DFT results

Ba2MnPtN (P4/mmm), at 4 GPa; HSE06; net magnetization: 0.00 μB per atom
ordered Cd0.5Zn0.5S (#156), +1% (0001) biaxial strain; PBE0@PBE; computed E_gap: 3.16 eV
ordered Na0.5K0.5InO (#8); r2SCAN; ⟨d⟩ from the Na site to its 3 NNs: 2.504 Å
O6ScY3 (#148), +4.5% strain along [0001], no Poisson relaxation; r2SCAN; E_strain: 17.16 meV/atom; uniaxial stress (+ tensile, − compressive): 8.826 GPa
UPdSb (P63/mmc); MACE-MPA-0 (machine-learned potential) (remark: without LO-TO splitting); maximum zone-center phonon frequency (no LO-TO splitting): 130 cm⁻¹
Ag2GaLa4Zn (#166), R-3m configuration, 50% heteroatomic pairs; r2SCAN; volume per atom: 27.2 Å3/atom
SiH2Br2 (C2/c), at 6 GPa; HISS; electron band mass: 0.43 m₀
SrBiFeTiO6 (R3); r2SCAN (remark: not the ground state); c44: 46.63 GPa; maximum site-projected spin moment: 4.006 Bohr magnetons; VRH Poisson's ratio: 0.292; vL (polycrystal): 5.455 km s⁻¹; vt (polycrystal): 2.958 km s⁻¹; Debye temperature derived from elastic moduli: 424.9 K
Y3Pt2Ag3 (P-62m); r2SCAN; formation enthalpy: -0.81 eV atom⁻¹
CuO8Zn7 (#123); HSE06; volume per atom: 9.7 Å3/atom
GaInMgO4 (#160), -1.6% (0001) biaxial strain; LDA; computed direct gap Eg,dir: 2.471 eV
Lu2O5Se (#39); PBEsol; computed E_gap: 2.96 eV
ordered NiBr0.5Cl1.5 (#2), P-1 configuration, 50% heteroatomic pairs; MS1 (remark: doubtful: it includes the strain energy of another functional's geometry); energy per atom referenced to the P1-ordered phase with 50% unlike pairs: -1.614 meV/atom
Ca3Ta2O3Se4 (P63); SevenNet-l3i5 (machine-learned potential) (remark: without LO-TO splitting); maximum zone-center phonon frequency (no LO-TO splitting): 747 cm⁻¹
Al5Pt3 (#12); PBEsol; formation enthalpy: -0.68 eV atom⁻¹
AsC2Cl4N3 (#63); r2SCAN+D3(BJ); electron band mass: 1.44 m₀